DFT results

RhIn2 (Fm-3m) was studied in DFT (r2SCAN), where its lowest optical-branch frequency at the BZ center (negative for an imaginary mode) equals 142.3 cm^-1, its λ_ep equals 0.359 and its electron MFP at 300 K equals 12.28 nm.
Li2MgI4 (Cmmm) was studied in PET-OMAD-S+D3(BJ) (machine-learned potential), where its lowest optical-branch frequency at the BZ center (negative for an imaginary mode) equals 53.37 cm^-1.
Y6WO12 (R-3) (+1.5% biaxial strain in the (11-20) plane) was studied in DFT-PBEsol, where its lowest optical-branch frequency at the BZ center (negative for an imaginary mode) equals 104.1 cm^-1, its average ε_∞ equals 4.591 and its zero-frequency electronic refractive index (directional average) equals 2.143.
Within DFT (r2SCAN), MgHfPtZn (F-43m) (+1.5% biaxial strain in the (001) plane, other dimensions held) is found to have a lowest optical-branch frequency at the BZ center (negative for an imaginary mode) of 85.22 cm^-1.
Within DFT (r2SCAN), LaNb2Ru3 (P4/mmm) (+0.8% biaxial strain in the (100) plane) is found to have a lowest optical-branch frequency at the BZ center (negative for an imaginary mode) of 57.74 cm^-1.
C3ClN (P21/m) was studied in vdW-DF3-opt1, where its lowest optical-branch frequency at the BZ center (negative for an imaginary mode) equals 52.00 cm^-1.
Within r²SCAN+D3(BJ), cinnabar-type mercury monoxide is found to have a lowest optical-branch frequency at the BZ center (negative for an imaginary mode) of 39.79 cm^-1 and a phonon thermal conductivity perpendicular to the c-axis at 300 K of 1.527 W/(m K).
Within DFT (r2SCAN), brownmillerite Sr2In2O5 (Ima2) is found to have a lowest optical-branch frequency at the BZ center (negative for an imaginary mode) of 76.05 cm^-1, an average ε_∞ of 3.860 and a zero-frequency electronic refractive index (directional average) of 1.965.
Within SevenNet-l3i5 (machine-learned potential), TaCo2B2 (I4/mmm) (-0.75% biaxial strain in the (110) plane) is found to have a lowest optical-branch frequency at the BZ center (negative for an imaginary mode) of 144.9 cm^-1.
Within MACE-MPA-0 (machine-learned potential), HfZr2O (Cmmm) is found to have a lowest optical-branch frequency at the BZ center (negative for an imaginary mode) of 95.59 cm^-1.
Within PET-MAD-S 1.6 (machine-learned potential), Zn6S5Se (C2/m) is found to have a lowest optical-branch frequency at the BZ center (negative for an imaginary mode) of -66.60 cm^-1.
BiGaO3 (Cm) was studied in DFT (r2SCAN), where its lowest optical-branch frequency at the BZ center (negative for an imaginary mode) equals 89.31 cm^-1, its average ε_∞ equals 5.074 and its zero-frequency electronic refractive index (directional average) equals 2.252.
red copper oxide (Cu2O) (Fm-3m) was studied in DFT-PBEsol, where its lowest optical-branch frequency at the BZ center (negative for an imaginary mode) equals -324.4 cm^-1.
Ca2LaTaO6 (R-3) was studied in DFT (r2SCAN), where its lowest optical-branch frequency at the BZ center (negative for an imaginary mode) equals 117.8 cm^-1, its Tr(κ_L)/3 at 300 K equals 3.533 W/(m K), its phonon thermal conductivity perpendicular to the c-axis at 300 K equals 3.548 W/(m K), its c-axis lattice thermal conductivity at 300 K equals 3.503 W/(m K) and its direction-averaged lattice contribution to the thermal conductivity at 300 K with every element isotopically pure equals 3.535 W/(m K).
Co2Ni2GeSi (P4mm) was studied in MACE-MPA-0 (machine-learned potential), where its lowest optical-branch frequency at the BZ center (negative for an imaginary mode) equals 111.2 cm^-1.
Sb2CrO2Se3 (I4/mmm) was studied in SevenNet-0 (machine-learned potential), where its lowest optical-branch frequency at the BZ center (negative for an imaginary mode) equals 35.62 cm^-1.